Computed values

r²SCAN predicts that Ta2Cr3Ge (space group P63/mmc) has a L* of 81, a CIELAB a* of 1, a CIELAB yellow-blue coordinate b* of 2 and a CIELAB chroma C* of 3.
r²SCAN gives Pd9Cu3B5 (space group P-62m) a L* of 80, a CIELAB a* of 0.00, a CIELAB yellow-blue coordinate b* of 7 and a CIELAB chroma C* of 7.
r²SCAN+rVV10 gives La₃ZnN (space group R3̄c) a L* of 79, a CIELAB a* of -4, a CIELAB yellow-blue coordinate b* of 3 and a CIELAB chroma C* of 5.
r²SCAN gives Sr₂Pt₃ZnSn₄ (space group P4̄m2) a L* of 81, a CIELAB a* of -4, a CIELAB yellow-blue coordinate b* of 9 and a CIELAB chroma C* of 10.
r²SCAN predicts that Sc5Pt2Sb (space group I4/mcm) has a L* of 70, a CIELAB a* of 9, a CIELAB yellow-blue coordinate b* of 5 and a CIELAB chroma C* of 11.
r²SCAN predicts that LaAlSi (space group P6̄m2) has a L* of 72, a CIELAB a* of 8, a CIELAB yellow-blue coordinate b* of 4 and a CIELAB chroma C* of 9.
r²SCAN predicts that HfNbMo₁₄ (space group Cmmm) has a L* of 82, a CIELAB a* of 0.00, a CIELAB yellow-blue coordinate b* of 1 and a CIELAB chroma C* of 1.
r²SCAN predicts that CaNi₂Cu (space group R3̄m) has a L* of 80, a CIELAB a* of 1, a CIELAB yellow-blue coordinate b* of 5 and a CIELAB chroma C* of 5.
r²SCAN gives BaMg₂In₂ (space group I4/mmm) a L* of 80, a CIELAB a* of -1, a CIELAB yellow-blue coordinate b* of 12 and a CIELAB chroma C* of 12.
r²SCAN gives Sc₃Zr₂N₄ (space group C2/m) a L* of 74, a CIELAB a* of -6, a CIELAB yellow-blue coordinate b* of 13 and a CIELAB chroma C* of 14.
r²SCAN predicts that LaZrGa₃ (space group Cmcm) has a L* of 74, a CIELAB a* of 3, a CIELAB yellow-blue coordinate b* of 0.00 and a CIELAB chroma C* of 3.
r²SCAN predicts that Pd₃PtAl₄ (space group R3) has a L* of 74, a CIELAB a* of 10, a CIELAB yellow-blue coordinate b* of 0.00 and a CIELAB chroma C* of 10.
r²SCAN gives Sc₃TlB (space group Pm3̄m) a L* of 73, a CIELAB a* of -11, a CIELAB yellow-blue coordinate b* of 4 and a CIELAB chroma C* of 12.
r²SCAN predicts that BaSrHg4 (space group P6/mmm) has a L* of 76, a CIELAB a* of 2, a CIELAB yellow-blue coordinate b* of 11 and a CIELAB chroma C* of 11.
r²SCAN gives Y₃Zr₂Zn₃ (space group Immm) a L* of 77, a CIELAB a* of 0.00, a CIELAB yellow-blue coordinate b* of 0.00 and a CIELAB chroma C* of 0.00.
r²SCAN gives La₂AuGa₃ (space group Pmm2) a L* of 72, a CIELAB a* of 0.00, a CIELAB yellow-blue coordinate b* of 1 and a CIELAB chroma C* of 1.